DFT results

1. monoclinic ZrO2 (P21/c), Mg on Zr's site next to Y on Zr's site, charge 0, spin 1/2, about C1 symmetry, nucleus: Y with 7 O at 2.17 to 2.40 Å, part of the defect, 3.23 Å from the atom with the most spin: DD-PBE0 on HSE06 geometries (remark: the isotropic part lacks core polarization) isotropic ⁸⁹Y hyperfine coupling a -1.46 MHz, axial ⁸⁹Y hyperfine coupling b (A∥ = a + 2b) -0.93 MHz
2. rutile germania, substitutional Y impurity at the Ge site (Y_Ge), charge 0, spin 1/2, about Cs symmetry, nucleus: Y with 8 O at 2.05 to 3.02 Å, part of the defect, 2.3 Å from the atom with the most spin: DD-PBE0 on HSE06 geometries (remark: the isotropic part lacks core polarization) isotropic ⁸⁹Y hyperfine coupling a 4.40 MHz, axial ⁸⁹Y hyperfine coupling b (A∥ = a + 2b) 0.25 MHz
3. hafnia (Pca2_1, No. 29), Y–Al defect pair (Y_Hf–Al_Hf), charge -1, spin 1/2, about C1 symmetry, nucleus: Y with 7 O at 2.13 to 2.56 Å, part of the defect, 2.56 Å from the atom with the most spin: HSE06 (remark: this charge is never the stable one; the electron may be partly the host's own; the isotropic part lacks core polarization) isotropic ⁸⁹Y hyperfine coupling a -0.41 MHz, axial ⁸⁹Y hyperfine coupling b (A∥ = a + 2b) -1.07 MHz
4. cubic yttria (Ia-3, No. 206), O–H defect pair (O_i–H_i), charge 0, spin 1/2, about C1 symmetry, nucleus: Y with 7 O at 2.25 to 2.36 Å, 2.25 Å from the atom with the most spin: r2SCAN on HSE06 geometries (remark: this charge is never the stable one; the isotropic part lacks core polarization) isotropic ⁸⁹Y hyperfine coupling a 7.13 MHz, axial ⁸⁹Y hyperfine coupling b (A∥ = a + 2b) -0.62 MHz